Calculated properties

Q: What does r²SCAN give for bromine interfacial diffusion at the coincidence-lattice interface of Rh(111) against Al-terminated Al2O3(0001) in its α phase (3:1 lattice match, 30° rotation, strains of -2.2% and -2.2% in Al2O3) (remark: this method missed its lab check; an idealized interface; the cell's two interfaces act on each other across the thin layer)?
A: The activation energy for migration of the Br–vacancy pair on Rh sites along [-101] is 2.11 eV and the activation energy for migration of the Br–vacancy pair on Rh sites along [1-21] is 2.11 eV.